{"compound": "AgAlTeS", "space_group": "I212121", "method": "r2SCAN+rVV10", "density [g/cm³]": 4.85}
{"compound": "VW2Te2Se4", "space_group": "P3m1", "method": "r2SCAN+rVV10", "density [g/cm³]": 7.99}
{"compound": "InSn4", "space_group": "Immm", "method": "r2SCAN", "density [g/cm³]": 7.18}
{"compound": "Fe2Ti3P6O24Te", "space_group": "P1", "method": "r2SCAN+U", "density [g/cm³]": 3.51}
{"compound": "Sc3Fe4Ge2Si2", "space_group": "Immm", "method": "r2SCAN", "density [g/cm³]": 5.52}
{"compound": "TlZnP3O9", "space_group": "Pbcm", "method": "r2SCAN", "density [g/cm³]": 4.22}
{"compound": "Sr2ZnGa4Al3", "space_group": "P-4m2", "method": "r2SCAN", "density [g/cm³]": 4.76}
{"compound": "BaCu2GeS4", "space_group": "I222", "lab value": "BaCu2GeS4 (trigonal): density 4.32 g/cm³ (directly measured, not X-ray)", "method": "r2SCAN", "density [g/cm³]": 4.20}
{"compound": "CaAg2In2", "space_group": "P4/nmm", "method": "r2SCAN", "density [g/cm³]": 6.70}
{"compound": "aluminum antimonide", "space_group": "P4_2/mnm", "lab value": "AlSb (sphalerite, F-43m): density 4.218 g/cm³", "method": "r2SCAN+rVV10", "density [g/cm³]": 4.03}
{"compound": "MgPdZn6", "space_group": "C2/m", "method": "r2SCAN", "remark": "elastically unstable", "density [g/cm³]": 7.12}
{"compound": "V3AlC", "space_group": "Cmcm", "method": "r2SCAN", "density [g/cm³]": 5.23}
{"compound": "SrAu5Zn", "space_group": "I-4m2", "method": "r2SCAN", "remark": "elastically unstable", "density [g/cm³]": 13.7}
{"compound": "Mg4Ni3In8", "space_group": "P-4m2", "method": "r2SCAN", "density [g/cm³]": 6.42}
{"compound": "Bi17W3O34", "space_group": "P1", "method": "r2SCAN+U", "density [g/cm³]": 8.90}
{"compound": "Y3MnFe8", "space_group": "R3m", "method": "r2SCAN", "density [g/cm³]": 6.74}